First-principles data

cubic AgLiTe [F-43m, No. 216], (110) surface, slab thickness = 11.5 Å by PBE+D3(BJ) => electron affinity 3.20 eV
MgCdTe2 [P3m1], neutral Cd-on-Mg antisite, 36-atom cell by GGA-PBEsol => mean outward shift of the defect site's first shell of neighbours 0.024 Å, largest shift of a host atom 0.035 Å
orthorhombic Cr3LiO8 [Pnnm, No. 58] by r²SCAN (remark: not the ground state) => lattice constant a 6.223 Å, lattice constant b 8.204 Å, lattice constant c 5.447 Å
low quartz (silica) by PBE0@PBE => calculated band gap 8.44 eV; vs observed: band gap 9.0 eV (quartz, approximate)
orthorhombic Al4TaTi [Amm2, No. 38], Pb-on-Al substitution (Pb_{Al}) (site 2 of 4), sublattice concentration 1/24 by PET-OMAD-S (machine-learned potential) => substitution energy 2.06 eV
cubic Al4As3P [P-43m, No. 215] by GGA-PBE => hole mass (harmonic mean over directions) 0.255 m_e, shear modulus (Hill average) 41.58 GPa, Young's modulus (Hill average) 104.4 GPa, elastic constant C11 109.2 GPa, elastic constant C12 51.98 GPa, elastic constant C44 53.43 GPa
Al5GaN4AsP [P3] by PET-OMat-S (machine-learned potential) => formation energy -0.75 eV/atom
orthorhombic CdYCsN2 [P222, No. 16] by GGA-PBEsol => density 4.791 g/cm³, mean distance to the nearest neighbour 2.495 Å, lattice constant a 5.913 Å, lattice constant b 6.144 Å, lattice constant c 6.911 Å, mean distance from Cs to its 6 nearest neighbours 3.370 Å
monoclinic MoW2Si3Ge3 [C2, No. 5] by PET-MAD-S 1.6+D3(BJ) (machine-learned potential) => shear modulus (Hill average) 143.5 GPa, Young's modulus (Hill average) 342.6 GPa, highest zone-centre vibration of the computed cell 376.1 cm⁻¹, energy of mixing from W2MoSi6 and W2MoGe6 in the C222 structure 32.34 meV/atom
MnCo2Ni [Pmm2], (110) surface, 4.1 Å film by r2SCAN+rVV10 => work function 4.71 eV
orthorhombic MoTi [Cmmm, No. 65], (100) surface, slab thickness = 11.1 Å by GGA-PBE => surface energy 2.46 J/m2
Si4SnGe3 [P-43m] by r²SCAN => shear modulus (Hill average) 56.28 GPa, Young's modulus (Hill average) 136.0 GPa, energy of mixing from SiSn and SiGe in the F-43m structure 33.29 meV/atom, Poisson's ratio (Hill average) 0.208, Vickers hardness (empirical estimate) 8.499 GPa, longitudinal speed of sound in a polycrystal 6.101 km/s
CoPd [R-3m], (11-20) surface, 5.4 Å film by GGA-PBE => work function 4.54 eV
1T-TaS2 [P-3m1], P substituting for S, 1 in 18 by PBE+D3(BJ) => substitution energy 1.43 eV
L12 NbCo3 [Pm-3m], neutral Co-on-Nb antisite, 32-atom cell by GGA-PBEsol => mean outward shift of the defect site's first shell of neighbours -0.068 Å, largest shift of a host atom 0.068 Å
tetragonal Al3Li [I4/mmm, No. 139] by PET-MAD-S 1.6 (machine-learned potential) => formation energy -0.06 eV/atom
PaSb2, (100) film, about 9 Å thick, with Pb for the outermost Sb by r²SCAN => density of states within about 0.2 eV of the Fermi level 1.022 states/eV per atom, spin polarisation near the Fermi level 40.60 %, largest spin moment on one atom 1.172 μB
diamond cubic silicon [Fd-3m, No. 227], (111) surface, slab thickness 9.5 Å, H-passivated by HSEsol => electron affinity 3.51 eV
NaMoSO [R3m], (11-20) surface, 4.6 Å film by AM05 => work function 2.56 eV
Y5Ir3 [P4/ncc] by LAK (remark: doubtful: it includes the strain energy of another functional's geometry) => formation energy -0.88 eV/atom
cristobalite-type germanium dioxide [P4_12_12, No. 92] by HSE06@PBE => calculated widest gap near the Fermi level 4.911 eV, calculated gap between filled and empty levels 4.911 eV; vs observed: GeO2 (amorphous): optical gap 5.63 eV
trigonal InSc5N6 [P-3m1, No. 164], neutral Sc monovacancy (V_{Sc}) (site 1 of 3), cell size N_atoms = 36 by HSE (remark: doubtful) => net spin moment of the cell 0.500 μB, largest spin moment on one atom 0.091 μB
orthorhombic Cd5S4Se [Imm2, No. 44] by Stillinger-Weber (force field) => volume 25.4 Å³/atom
orthorhombic FeCo [Cmmm, No. 65], (010) surface, slab thickness = 15.9 Å by GGA-PBEsol => work function 5.06 eV